Zr2PS2 (No. 166), Se substitutional on S, 1-in-14 replacement / BEEF-vdW / density of states within about 0.4 eV of the Fermi level 0.346 states/eV per atom
AgCuTl2Cl6 (I4/mmm), Ge substituting for Tl, 1 in 8 / HSE12s / density of states within about 0.4 eV of the Fermi level 0.197 states/eV per atom
Hf3Si2 (No. 127), Nb substitutional on Hf (6-fold site), 8.33% Nb doping / HSE06 / density of states within about 0.4 eV of the Fermi level 0.470 states/eV per atom
PtRhSr2N (No. 123), O substitutional on N, 16.7% O doping / r2SCAN / density of states within about 0.4 eV of the Fermi level 0.300 states/eV per atom